First-principles data

formula  case  method  remark  minimum energy thermochemically required for the reaction at 0 K [eV]
gas-phase DEA reaction SiOF(OH) + e⁻ → SiO(OH) + F⁻  -  ωB97M-V//ωB97X-D3(BJ)  not checked against measurements  2.97
gas-phase ion-pair formation e⁻ + Rh(hfac) → Rh⁺ + hfac⁻ + e⁻  hfac: hexafluoroacetylacetonato  B2GP-PLYP-D3(BJ)//ωB97X-D3(BJ)  not checked against measurements; a ground state's spin is unsure; an atom's spin-orbit lowering may be too small  7.11
reaction MoO2(NH2)2(g) + e⁻ → MoO(NH2)2⁺(g) + O(g) + 2e⁻  -  r2SCAN-D4//ωB97X-D3(BJ)  not checked against measurements  13.83
the gas-phase dissociative electron attachment e⁻ + PtOBr → PtO⁻ + Br  -  r2SCAN-D4//ωB97X-D3(BJ)  not checked against measurements; a ground state's spin is unsure  0.96
polar dissociation of an isolated SnH2(PH3) molecule to SnH(PH3)⁺ and H⁻ by electron impact  -  r2SCAN-D4//ωB97X-D3(BJ)  not checked against measurements  8.48
fragmentation of gaseous Sb(SiH3) into Sb⁻ and SiH3 upon electron attachment  -  B2GP-PLYP-D3(BJ)//ωB97X-D3(BJ)  not checked against measurements  1.22
gas-phase dissociative electron attachment e⁻ + Sn(NEtMe)3 → Sn(NEtMe)2⁻ + NEtMe  -  B2GP-PLYP-D3(BJ)//ωB97X-D3(BJ)  not checked against measurements  0.35
gas-phase ion-pair formation e⁻ + GaH2(OtBu) → GaH(OtBu)⁺ + H⁻ + e⁻  -  CCSD(T)//ωB97X-D3(BJ)  not checked against measurements  9.37
the gas-phase dissociative ionization e⁻ + MoH2F4 → MoH2F3 + F⁺ + 2 e⁻  -  CCSD(T)//ωB97X-D3(BJ)  not checked against measurements  20.98
the gas-phase dissociative ionization e⁻ + SiH2(OMe)2 → SiH2(OMe) + OCH3⁺ (rearranged) + 2 e⁻  -  ωB97M-V//ωB97X-D3(BJ)  not checked against measurements  12.20
gas-phase DEA reaction CHFClI + e⁻ → CHFI⁻ + Cl  -  CCSD(T)//ωB97X-D3(BJ)  not checked against measurements  1.81
the gas-phase dissociative electron attachment e⁻ + ZrCp2Cl2 → ZrCpCl2 + Cp⁻  -  ωB97M-V//ωB97X-D3(BJ)  not checked against measurements  1.97